With rev-vdW-DF2, we obtain for atomic Ni adsorbed on Al/Ni-terminated NiAl(110) precovered with 6.4 Al(CH3) per nm² (A = 0.94 nm²) (remark: this method missed its lab check on clean surfaces) a formation energy (against Ni(s)) of -0.54 eV and a change in adsorption energy from the clean surface (positive if weaker) of -1.50 eV.

Calculations on an O vacancy holding one H in amorphous In-Ga-Zn oxide (In:Ga:Zn = 1:3:2) (mean over sites, Fermi level at the conduction band minimum, against ½O2 and ½H2) with HISS (remark: a learned potential made the glass; not checked against measurements; some of its traps are shallow in r2SCAN, and may ionise in a larger cell) yield a formation energy (charge -1) of 4.54 eV.